First-principles data

a collision-limit estimate on ωB97M(2)//PBE0-D3(BJ) run on the gas-phase reaction SiMe3(OtBu) → SiMe3 + OtBu (remark: not checked against measurements) finished: log10 of an upper bound on the high-pressure rate constant in s⁻¹ (200 °C) = -35.1, log10 of an upper bound on the high-pressure rate constant in s⁻¹ (300 °C) = -25.6, log10 of an upper bound on the high-pressure rate constant in s⁻¹ (400 °C) = -18.8
r²SCAN run on interstitial H near the interface of nitrided SiO2 on 4H-SiC(11-20), site in a-SiO2 at 3.8 Å from interface no. 2, bound to 1 N in the +1 state and to 1 Si in the -1 state (remark: one site in one model; shallow levels aren't counted; its depth differs with its charge) finished: stable charge with the Fermi level at the VBM of 4H-SiC = 1 e, stable charge with the Fermi level at the CBM of 4H-SiC = -1 e
r²SCAN run on hcp-Ru STGB (10-12)[1-210] with Mn solute, area per solute atom of 0.69 nm² (remark: only its sign was checked against measurements) finished: Rice-Wang change in the work of separation per solute atom (negative if embrittling) (solute at its most stable site on either fracture surface) = -0.63 eV, change in the work of separation per area (solute at its most stable site on either fracture surface) = -0.15 J/m²
rev-vdW-DF2 run on CH3CHCH adsorbed on Co/Si-terminated CoSi2(110) finished: net Bader charge on the adsorbate = -0.79 e, work function change on adsorption (one adsorbate per 1.21 nm²) = -0.38 eV, highest harmonic wavenumber of the adsorbate = 3023 cm-1
HSE06 on r²SCAN geometries run on gallium monoarsenide (F-43m, no. 216), (111) intrinsic stacking fault, ε∥ = +2% (biaxial, in-plane, tension positive) finished: step in an electron's potential energy across the fault (going towards the cation face) = 0.014 eV
CCSD(T)//ωB97X-D3(BJ) run on the gas-phase dissociative ionization e⁻ + GaMe(vinyl) → Ga(vinyl) + CH3⁺ + 2 e⁻ (remark: not checked against measurements) finished: thermochemical threshold energy at 0 K = 11.16 eV
HSE06 run on beta-Si3N4 (P63/m), Mg on Si's site next to a vacancy of N, charge 0, spin 1/2, on the N site with 3 Si at a mean 1.73 Å, about Cs symmetry, nucleus: N with 3 Si at 1.69 to 1.75 Å, 1.69 Å from the atom with the most spin (remark: this charge is never the stable one) finished: net p spin on the atom (in its PAW sphere) = 0.042 electrons
RPBE ΔSCF on r²SCAN+rVV10 geometries run on clean C54 TiSi2(001) surface, C atom (in C4F3; bonded to F and C, and to Si and Ti of the surface) of reacted hexafluorobutadiene (split into C4F3 (on Si and Ti) and 3 × F (on Ti)), at a coverage of 0.64/nm² (remark: its lab check passed, but had no case like this; the thin slab distorts; the surface is metastable, as it has a lower form; other products may be lower) finished: core-level C 1s binding energy (from the Fermi level, calibrated to one measured line) = 285.20 eV